Computed values

## alpha-cristobalite SiO<sub>2</sub> (101) surface carrying 4.9 × 10¹⁴ single silanols/cm², band of the Si-O stretch of OH bonded to Hf and Si (mixed with the motion of the slab's own bonds; one mode per cell) at the reacting site before the step Hf-O-H* + SiCl4 → Hf-O-SiCl3* + HCl (earlier: HfCl4 binds at O-H and loses Cl as HCl, then H2O replaces the grafted group's Cl with OH, releasing HCl (three times)), 1.6 nm² cell
rev-vdW-DF2 results
remark: such values missed their lab check in r2SCAN+rVV10
harm. freq.: 835 1/cm

## H/Si(001)-(2×1) (fully covered apart from the reacting sites), band of the Ge-H stretch of GeH bonded to Ge and two Si (one mode per cell) at the reacting site after the step NH3(g) → NH2* + H* (at the two atoms of one dimer (bare Ge and bare Ge)), 2.4 nm² cell
PBEsol results
remark: the product may have lower forms
harm. freq.: 2017 1/cm